Computed values

| Formula | Space group | Case | Functional | Remark | Result |
|---|---|---|---|---|---|
| VTaC2 | R-3m, No. 166 | on the lattice of HfTaC2 | rev-vdW-DF2 | - | N(E) within ~0.2 eV of EF 0.506 states/eV per atom; average electron speed at the Fermi level 4.043 10⁵ m/s |
| Ba2NiGe | R3m, No. 160 | on the lattice of Ba2PdGe | r2SCAN+rVV10 | - | N(E) within ~0.2 eV of EF 0.903 states/eV per atom; average electron speed at the Fermi level 2.400 10⁵ m/s |
| Zr6WPt | I4/mmm | at 1.5 GPa | LDA | - | N(E) within ~0.2 eV of EF 1.137 states/eV per atom |
| BaVNiP2 | I-4m2, No. 119 | +1.6% biaxial strain in the (110) plane | r²SCAN | - | N(E) within ~0.2 eV of EF 0.349 states/eV per atom; spin polarization near the Fermi level 53.27 %; largest local magnetic moment (spin contribution) 1.294 Bohr magnetons; strain energy 4.759 meV per atom; average of the two in-plane principal stresses (tension taken as positive) 2.362 GPa |
| Si2CGe | P63mc, No. 186 | -1.5% biaxial strain in the (0001) plane | HSE06 | - | N(E) within ~0.2 eV of EF 0.143 states/eV per atom |
| WAs2 | C2/m, No. 12 | - | LDA | - | N(E) within ~0.2 eV of EF 0.397 states/eV per atom |
| Heusler ScCu2Ga | Fm-3m | - | GGA-PBEsol | - | N(E) within ~0.2 eV of EF 0.338 states/eV per atom; average electron speed at the Fermi level 6.148 10⁵ m/s; orientationally averaged unscreened plasma frequency 5.073 eV; direction-averaged resistivity scaling figure of merit (ρ0λ) 12.59 10⁻¹⁶ Ω m² |
| ScNiCuAl | F-43m | - | r²SCAN | - | N(E) within ~0.2 eV of EF 0.553 states/eV per atom; average electron speed at the Fermi level 4.832 10⁵ m/s |
| CaAgLaGa | F-43m, No. 216 | - | LAK | - | N(E) within ~0.2 eV of EF 0.571 states/eV per atom; average electron speed at the Fermi level 4.876 10⁵ m/s |
| L12 VRh3 | - | +1.2% uniaxial strain along [001] | GGA-PBEsol | - | N(E) within ~0.2 eV of EF 0.592 states/eV per atom; average electron speed at the Fermi level 4.859 10⁵ m/s; strain energy 1.933 meV per atom; axial stress under uniaxial loading (tensile positive) 3.987 GPa |
| RuCoAl | Cmcm, No. 63 | -1.6% biaxial strain in the (001) plane | PBEsol+SOC | - | N(E) within ~0.2 eV of EF 1.028 states/eV per atom; largest local magnetic moment (spin contribution) 1.514 Bohr magnetons; largest single-atom μ_orb (magnitude) 0.081 Bohr magnetons |
| NbVN2 | P3m1, No. 156 | - | r²SCAN | - | N(E) within ~0.2 eV of EF 0.483 states/eV per atom; average electron speed at the Fermi level 2.827 10⁵ m/s; orientationally averaged unscreened plasma frequency 3.205 eV; ab-plane unscreened plasma frequency 3.144 eV; Drude ħω_p (c-axis component) 3.323 eV; direction-averaged resistivity scaling figure of merit (ρ0λ) 16.71 10⁻¹⁶ Ω m² |
| Ta2Cr3Mn | R-3m, No. 166 | on the lattice of Ta2V3Mn | r2SCAN+rVV10 | - | N(E) within ~0.2 eV of EF 1.450 states/eV per atom |
| Ni2CuAl3 | P-3m1 | - | mBEEF | - | N(E) within ~0.2 eV of EF 0.246 states/eV per atom |
| HfNb2Au | P4/mmm, No. 123 | - | MS-B86bl | - | N(E) within ~0.2 eV of EF 0.795 states/eV per atom |
| Pd5ZnAs | P4/mmm, No. 123 | on the lattice of Pd5ZnP | r²SCAN | - | N(E) within ~0.2 eV of EF 0.340 states/eV per atom |
| Pd3Au | I4/mmm, No. 139 | - | SCAN+rVV10 | - | N(E) within ~0.2 eV of EF 1.487 states/eV per atom; average electron speed at the Fermi level 2.529 10⁵ m/s |
| WVSiGe3 | Amm2 | - | GGA-PBEsol | - | N(E) within ~0.2 eV of EF 0.363 states/eV per atom; Hill-averaged shear modulus GH 143.0 GPa; E_VRH 338.7 GPa; orientationally averaged unscreened plasma frequency 3.750 eV; direction-averaged resistivity scaling figure of merit (ρ0λ) 16.58 10⁻¹⁶ Ω m²; isotropic Poisson ratio (VRH) 0.184 |
| MnCo2Pd | P4mm, No. 99 | - | AM05 | - | N(E) within ~0.2 eV of EF 0.787 states/eV per atom; average electron speed at the Fermi level 2.947 10⁵ m/s; spin polarization near the Fermi level -38.68 %; largest local magnetic moment (spin contribution) 3.394 Bohr magnetons |
| WNi3 | P63/mmc, No. 194 | on the lattice of WIr3 | AM05 | doubtful | N(E) within ~0.2 eV of EF 0.972 states/eV per atom |
| Rh2CuAl2 | P3m1 | - | LDA | - | N(E) within ~0.2 eV of EF 0.363 states/eV per atom |
| SrMgAg5 | I-4m2, No. 119 | -1.5% uniaxial strain along [001] | r²SCAN | - | N(E) within ~0.2 eV of EF 0.363 states/eV per atom; strain energy 1.354 meV per atom; axial stress under uniaxial loading (tensile positive) -1.467 GPa |
| Lu2PdAg | P4/mmm | +1.5% uniaxial strain along [110], other dimensions held | HSE06 | doubtful | N(E) within ~0.2 eV of EF 0.515 states/eV per atom; average electron speed at the Fermi level 7.301 10⁵ m/s |
| WVGe2Si2 | Cm, No. 8 | - | HSE06 | - | N(E) within ~0.2 eV of EF 0.277 states/eV per atom |
| Sn3CGe2 | I-4m2, No. 119 | - | LDA | - | N(E) within ~0.2 eV of EF 0.086 states/eV per atom; Hill-averaged shear modulus GH 43.19 GPa; E_VRH 108.3 GPa; single-crystal elastic constant C11 131.8 GPa; single-crystal elastic constant C12 38.92 GPa; single-crystal elastic constant C13 50.01 GPa |
| Sc2PBi | P63/mmc, No. 194 | at 2 GPa | r2SCAN+SOC | - | N(E) within ~0.2 eV of EF 0.474 states/eV per atom |
| Ga3NPAs | P3m1, No. 156 | at 5 GPa | GGA-PBEsol | - | N(E) within ~0.2 eV of EF 0.084 states/eV per atom; orientationally averaged unscreened plasma frequency 1.619 eV; ab-plane unscreened plasma frequency 1.793 eV; direction-averaged resistivity scaling figure of merit (ρ0λ) 89.98 10⁻¹⁶ Ω m²; product of resistivity and electron mean free path in the ab plane 75.49 10⁻¹⁶ Ω m² |
| Mo3TiC2Ge2 | P3m1, No. 156 | - | r²SCAN | doubtful | N(E) within ~0.2 eV of EF 0.420 states/eV per atom |
| NbAl3 | P4/mmm, No. 123 | - | r²SCAN | - | N(E) within ~0.2 eV of EF 0.411 states/eV per atom; average electron speed at the Fermi level 6.116 10⁵ m/s; orientationally averaged unscreened plasma frequency 6.030 eV; ab-plane unscreened plasma frequency 6.384 eV; Drude ħω_p (c-axis component) 5.253 eV; direction-averaged resistivity scaling figure of merit (ρ0λ) 10.34 10⁻¹⁶ Ω m² |
| TiRh5 | Cmmm, No. 65 | +1% uniaxial strain along [001] | WC | - | N(E) within ~0.2 eV of EF 1.100 states/eV per atom |
| Zr2RuSi2 | P4/mbm | - | LDA | - | N(E) within ~0.2 eV of EF 0.369 states/eV per atom |
| VTiSiC3 | P3m1, No. 156 | at 3 GPa | r2SCAN+D3(BJ)-ATM | - | N(E) within ~0.2 eV of EF 0.392 states/eV per atom |